Computed values

r2SCAN predicts that CaSnSe2 [P4/mmm] has an incompressibility of 53 GPa.
r2SCAN predicts that triclinic Cu31Ag9 [P1] has an incompressibility of 143 GPa.
r2SCAN gives hexagonal Hf5NiAs3 [P63/mcm] an incompressibility of 149 GPa.
r²SCAN+D4 gives 1T-HfTe2 [P-3m1] an incompressibility of 25 GPa.
r2SCAN predicts that cubic Y2AgGa [Fm-3m] has an incompressibility of 72 GPa.
r2SCAN gives tetragonal NaMgAs [P4/nmm] an incompressibility of 37 GPa.
r2SCAN predicts that orthorhombic ScCr6Ge6 [Amm2] has an incompressibility of 90 GPa.
r2SCAN predicts that Cu2ZnSiTeS3 [Cm] has an incompressibility of 76 GPa.
r2SCAN gives tetragonal ZrFe2Si2 [I4/mmm] an incompressibility of 161 GPa.
r2SCAN predicts that Bi8Zn16NbV7O48 [P1] has an incompressibility of 81 GPa.
r2SCAN predicts that orthorhombic TmAlSi [Cmcm] has an incompressibility of 99 GPa.
r2SCAN predicts that Hf3Nb2Ga3 [P63/mcm] has an incompressibility of 147 GPa.
r2SCAN predicts that cubic TaW7 [Im-3m] has an incompressibility of 308 GPa.
r2SCAN predicts that tetragonal Pt4Cu3Sn [I4/mmm] has an incompressibility of 205 GPa.
r2SCAN gives orthorhombic HgZn3Se4 [Pmn21] an incompressibility of 61 GPa.
r2SCAN gives rhombohedral Ti2CH [R-3m] an incompressibility of 171 GPa.
r2SCAN gives monoclinic Ag2HgSnTe3S [Cm] an incompressibility of 41 GPa.
r²SCAN+rVV10 predicts that tetragonal CdAsP [P41212] has an incompressibility of 58 GPa.
r2SCAN predicts that rhombohedral TiVO3 [R-3] has an incompressibility of 205 GPa.
r2SCAN predicts that LiNi4Cu7 [P4mm] has an incompressibility of 153 GPa.
r2SCAN gives monoclinic Ca2Sn3O8 [C2/m] an incompressibility of 122 GPa.
r²SCAN+rVV10 gives C4H10N2S [P21/c] an incompressibility of 13 GPa.
r²SCAN+rVV10 predicts that tetragonal GeS2 [P42/nmc] has an incompressibility of 35 GPa. When GeS2 (amorphous) is measured, the bulk modulus is 13.5 GPa.
r2SCAN gives tetragonal Sr3FeTiO7 [I4mm] an incompressibility of 146 GPa.